Simulation summary

Crystal	Symmetry	System	Theory	Remark	Result
alpha-quartz SiO2	P3221	Al on Si's site next to Zr on Si's site, in its lowest form at each charge	DFT-r2SCAN	the pair may not be bound; not checked against measurements	lowest principal value of the elastic dipole (positive if it expands the crystal) (charge -1, Fermi level at the valence band top) 3.0 eV; middle principal value of the elastic dipole (positive if it expands the crystal) (charge -1, Fermi level at the valence band top) 6.2 eV; highest principal value of the elastic dipole (positive if it expands the crystal) (charge -1, Fermi level at the valence band top) 11.8 eV
α-Al₂O₃	-	Zn_Al–V_O complex, charge 0, spin 1/2, about C1 symmetry, nucleus: Al with 5 O at 1.80 to 1.96 Å, 3.33 Å from the atom with the most spin	DD-PBE0 on HSE06 geometries	-	quadrupole coupling eQVzz/h of ²⁷Al 5.06 MHz; net spin on the atom (in its Voronoi cell) 0.105 electrons
m-HfO₂	-	La_Hf–Hᵢ complex, charge +1, C1 symmetry, local vibrational mode: the highest of 2, mainly a stretch of O-H	DFT-r2SCAN	rough, as the stretch pulls hard on its neighbours	isotope shift of the harmonic wavenumber (D in place of the defect's H) -955.7 cm-1; harmonic H/D wavenumber ratio (D in place of the defect's H) 1.376; isotope shift of the harmonic wavenumber (¹⁸O in place of ¹⁶O at an O 0.98 Å from the defect's H) -10.7 cm-1
4H-CSi	P6₃mc, No. 186	Mg substitutional on Si complexed with a vanadium substitutional on Si, 4H polytype, charge -1, Cs symmetry, local vibrational mode: the 5th highest of 5, mostly of atoms other than the defect's Mg, in a phonon gap	DFT-r2SCAN	its lab check passed, but had no case like this; the structure may be metastable in r2SCAN	harmonic wavenumber 647 cm-1; harmonic wavenumber (²⁶Mg in place of ²⁴Mg at the defect's Mg) 646 cm-1
monoclinic O₂Zr	-	C_O–Nb_Zr complex, charge 0, spin 1/2, on the O site with 4 Zr at a mean 2.21 Å, about C1 symmetry, nucleus: Nb with 6 O at 1.94 to 2.33 Å and 1 C at 2.01 Å, part of the defect, 2.01 Å from the atom with the most spin	DFT-HSE06	transition-metal guests' couplings missed their lab check; this charge is never the stable one	principal ⁹³Nb hyperfine value (smallest in size) -25.1 MHz; principal ⁹³Nb hyperfine value (middle in size) -38.1 MHz; principal ⁹³Nb hyperfine value (largest in size) -43.1 MHz; core-polarization part of the isotropic ⁹³Nb hyperfine coupling 1.23 MHz
C penetration into Mo(111)	-	C coverage 1.9 × 10¹⁴ cm⁻², on-surface → subsurface (to 2.15 Å depth), lowest-energy site for each	RPBE + harmonic transition-state theory on rescaled rev-vdW-DF2 geometries and vibrations	the same calculation in rev-vdW-DF2 missed its lab check	log10 of the rate constant in s⁻¹ (200 °C) -12.3; log10 of the rate constant in s⁻¹ (300 °C) -7.9; log10 of the rate constant in s⁻¹ (400 °C) -4.8
IrF₆* dissociation to IrF₅* + F* on B/Ir(111) with 21.3 B atoms/nm²	-	periodic surface cell of 1.03 square nanometres	rev-vdW-DF2	the surface itself rearranges; the search may have missed a lower arrangement of the layer	Ir-F distance in the transition state (breaking bond) 2.57 Å; magnitude of the transition state's imaginary frequency (rigid slab) 50 cm-1; net Bader charge on the adsorbate in the transition state -2.16 e; zero-point correction to the forward barrier -0.01 eV
orthorhombic antipolar ZrO₂ (space group No. 61, Pbca) containing beryllium on 3.12% of its cation sites and charge-balancing oxygen vacancies on 1.56% of its O sites	-	ε_xx = ε_yy = +2% referred to the polar phase's (111) plane, this phase's own lowest-energy orientation, one SQS realization, Zr₃₁BeO₆₃	r²SCAN+rVV10	not checked against measurements	energy relative to the polar Pca21 film 15.3 meV per formula unit
c-In₂O₃	-	Mg_In–Ti_In complex, charge +1, spin 1/2, on the In site with 6 O at a mean 2.18 Å and the In site with 6 O at a mean 2.19 Å, about C1 symmetry, nucleus: In with 6 O at 2.12 to 2.36 Å, 2.36 Å from the atom with the most spin	DFT-HSE06	a lower, rearranged state exists; the isotropic part lacks core polarization	isotropic ¹¹⁵In hyperfine coupling a -28.8 MHz; axial ¹¹⁵In hyperfine coupling b (A∥ = a + 2b) -1.40 MHz
NbSi₂(101̄2) surface reaction SiH₃Cl* → SiH₃* + Cl* (Si-terminated slab, 13.7 at./nm² of preadsorbed Si)	-	periodic surface cell of 1.53 square nanometres	RPBE//rev-vdW-DF2	the layer has a lower arrangement that the search missed	energy of the transition state relative to the gas-phase reactant 0.85 eV
Rh(111) (clean surface)	-	ordered monolayer of the phosphonic acid C8H19O3P (R-PO(OH)2 → RPO3* + H2, R = octyl), molecular coverage 4.02 nm⁻², 1 per periodic cell	optB88-vdW on rev-vdW-DF2 geometries	not checked against measurements	reaction energy per molecule (from the uncoated surface and the gas, negative if favourable) -1.77 eV
N vacancy near the interface of Si₃N₄ on polar GaN surfaces	-	interface 2, GaN (0001̄) (N face)/amorphous Si₃N₄, d = 1.8 Å into the Si₃N₄, site bonded to 3 Si atoms	DFT-HSE06	one site in one model; a metastable level; this method missed its lab check	transition level above valence band of GaN (+1/0) 3.05 eV; transition level below conduction band of GaN (+1/0) 0.16 eV; transition level above valence band of amorphous Si3N4 (+1/0) 2.72 eV; transition level below conduction band of amorphous Si3N4 (+1/0) 1.73 eV; transition level above valence band of GaN (0/-1) 1.71 eV; transition level below conduction band of GaN (0/-1) 1.50 eV
Si	-	Ge_Si–Nᵢ complex, net magnetization 1 μB (q = 0), 0 μB (q = -1), metastable geometry for q = 0	HISS	this method missed its lab check	transition level above valence band (0/-1) 0.54 eV; transition level below conduction band (0/-1) 0.89 eV
wurtzite GaN	P63mc	Ru on Ga's site, charge +2, spin 1/2, about Cs symmetry, nucleus: Ru with 4 N at 1.88 to 1.93 Å, part of the defect and with the most spin	PBEsol on HSE06 geometries	not checked against measurements	quadrupole coupling eQVzz/h of ¹⁰¹Ru 138 MHz
the aqueous cleavage of the Si-Si bond of SiF3-Si(SiH3)2GeH3 (a cluster model of SiGe) by F⁻	-	3 further explicit waters, etchant at 1 mol/L, associative path	LC-ωPBE-D3(BJ)/SMD//B3LYP-D4	this method missed its lab check; no saddle was found, so a constrained structure stands in for it	Gibbs energy of the first transition state relative to the separated reactants (Si-F forms, 25 °C) 33.0 kJ/mol
rutile GeO₂	-	Sb_Ge–V_Ge complex, charge -3, atom: O with 1 Ge at 1.77 Å and 1 Sb at 1.86 Å, 1.9 Å from the defect	DFT-r2SCAN	-	Bader charge of O (ground state) -1.24 e; change in the Bader charge of O (from the perfect crystal) 0.05 e
Si₃N₄(0001) (β phase, NH₂: 6.0 nm⁻², NH: 6.0 nm⁻²)	-	C atom (in a molecule with no bond to the surface; bonded to 2 C and Si) of intact adsorbed SiPh(OMe)3, adsorbed at an areal density of 0.67/nm²	r²SCAN ΔSCF on r²SCAN+rVV10 geometries	not checked against measurements; less sure, as electrons probably drifted into a level that the hole pulls down	core-level C 1s binding-energy shift (relative to C bonded to 2 C and Si in gaseous SiPh(OMe)3) -0.72 eV; final-state (screening) part of the C 1s shift (relative to C bonded to 2 C and Si in gaseous SiPh(OMe)3) -0.80 eV
rutile O₂Ti	P4₂/mnm, No. 136	Al_Ti–F_O complex, charge -1, spin 1/2, about C1 symmetry, nucleus: O with 1 Al at 1.88 Å and 2 Ti at 1.89 to 1.98 Å, 1.98 Å from the atom with the most spin	DFT-HSE06	-	principal ¹⁷O hyperfine value (smallest in size) 2.12 MHz; principal ¹⁷O hyperfine value (middle in size) 2.77 MHz; principal ¹⁷O hyperfine value (largest in size) 3.78 MHz; core-polarization part of the isotropic ¹⁷O hyperfine coupling -1.40 MHz
ordered Sc₀.₁₂₅Al₀.₈₇₅N	Cm, No. 8	Taᵢ defect, ordered phase of the alloy	DFT-r2SCAN	-	distance from the Ta atom to its nearest neighbour, N (charge -1) 2.09 Å